Simulation summary

## monoclinic C₄OS₅ (Pc), at 2 GPa
r²SCAN+D3(BJ) results
electron effective mass: 1.51 m_e

## monoclinic Li₃AsSSe₃ (Cm)
GGA-PBEsol results
electron effective mass: 0.89 m_e

## rhombohedral Al₇Sb₅As₂ (R3m), +2% biaxial strain in the (0001) plane, other dimensions held
r²SCAN results
electron effective mass: 0.19 m_e

## monoclinic C₂HgN₂Se₂ (C2/m)
r²SCAN+D3(BJ) results
electron effective mass: 0.71 m_e

## trigonal Li₂TeCl₆ (P3̄1c)
PBEsol+D3 results
electron effective mass: 1.52 m_e

## monoclinic CsRbAg₆Te₄ (cesium rubidium silver telluride) (C2/m), +1.6% uniaxial strain along [001], other dimensions held
LDA results
electron effective mass: 0.40 m_e

## monoclinic Ag₂LaSbTe₃S (Pm), on the lattice of Na2LaSbTe3S
rVV10 results
remark: doubtful: the gap is so narrow that the bands may be inverted
electron effective mass: 0.28 m_e

## monoclinic CaOF (C2/m), +2.4% biaxial strain in the (001) plane
mBEEF results
electron effective mass: 1.38 m_e

## rhombohedral tetraaluminium tricarbide, +3.38% shear strain between [0001] and [11-20]
r²SCAN+rVV10 results
electron effective mass: 0.36 m_e

## 1T-stannic selenide
r²SCAN+rVV10 results
electron effective mass: 0.32 m_e
measured: electron mass 0.4 m_e (trigonal)

## monoclinic C₁₈H₈Se₄ (P2₁/c)
TASK results
electron effective mass: 3.29 m_e

## monoclinic ordered GeSe₀.₅Te₀.₅ (Cm)
mBJ results
remark: doubtful
electron effective mass: 0.23 m_e

## Al5NAs2P2 (R3m)
HSE06 results
electron effective mass: 0.20 m_e

## B3 beryllium selenide
WC results
electron effective mass: 0.34 m_e

## orthorhombic Cd₂ZnHgTe₄ (cadmium zinc mercury telluride) (Pmm2)
GGA-PBEsol results
electron effective mass: 0.03 m_e

## SrMoS4 (I41/amd), +1.5% biaxial strain in the (001) plane
TASK results
electron effective mass: 0.75 m_e